r²SCAN+rVV10 gives a wurtzite-phase Al0.67Sc0.33N (0001) layer between two grounded Si-terminated CoSi2 (111) contacts (8 cation planes thick, ordered alloy with zigzag chains of the rarer cation, fluorite-type CoSi2 strained to fit the film, abrupt single-domain model, at the interface that the polarization points away from) (remark: not checked against measurements; an electrode reconstructed) an area-normalised count of contacts from film scandium to electrode silicon of 6.0 per nm², a minimum distance between Sc in the film and Si in the electrode of 2.73 angstrom and a mean contact distance between the film's scandium and the electrode's silicon atoms of 2.89 angstrom.